Computed values

Q: What does transition-state theory on HSE06-D3(BJ)//r2SCAN+rVV10 give for the reaction O-Sb(NMe2)2* + H2S → O-Sb(NMe2)(SH)* + HNMe2 (co-reactant's ligand exchange; following O-H* + Sb(NMe2)3 → O-Sb(NMe2)2* + HNMe2; the grafted Sb is bonded to one O of the surface) on low-cristobalite SiO2(101) with 4.9 single silanol groups per square nanometre (1.63 nm² surface cell) (remark: r2SCAN+rVV10 missed its lab check on barriers)?
A: The log10 k_ads→TS (k in s⁻¹) at 300 °C is 8.6 and the log10 k_ads→TS (k in s⁻¹) at 400 °C is 9.1.

Task: estimate the r2SCAN on HSE06 geometries result for the Y_Hf-Ga_Hf complex in ordered Hf0.5Zr0.5O2 (space group Pc, monoclinic) (polar orthorhombic phase, Hf and Zr in alternate (001) planes, charge -1, spin 1/2, about C1 symmetry, nucleus: Hf with 7 O at 2.05 to 2.24 Å, 3.64 Å from the atom with the most spin) (remark: a lower, rearranged state exists; the isotropic part lacks core polarization).
Answer: Hf-177 isotropic HFCC -10.6 MHz and ¹⁷⁷Hf anisotropic hyperfine parameter b (A∥ = a + 2b) 0.24 MHz

Task: estimate the HSE06 result for N on O's site next to interstitial H in InGaZnO4 (space group P2/m) (with its cations ordered, on the O site with 2 Ga + 2 Zn neighbours at a mean 2.03 Å, net spin 1 μB at charge +1 and 0 μB at charge 0, in a metastable form at charge +1) (remark: one charge is never the lowest (negative U); the pair isn't bound at some charges; such energies were too low in their lab check).
Answer: vertical emission energy for radiative electron capture at charge state +1 2.05 eV and vertical optical ionization energy, hole to the valence band, initial charge state +1 0.97 eV

Q: What does DD-PBE0 on HSE06 geometries give for the Fe_Si defect in zinc-blende carborundum (3C polytype, charge 0, spin 2, about C3v symmetry, nucleus: C with 4 Si at 1.88 to 1.89 Å, 4.75 Å from the atom with the most spin, mean of 3 alike) (remark: may be spin-contaminated)?
A: The carbon-13 contact hyperfine coupling is 1.27 MHz, the axial component b of the carbon-13 hyperfine tensor (A∥ = a + 2b) is 0.22 MHz and the Voronoi spin population of the atom is 0.003 electrons.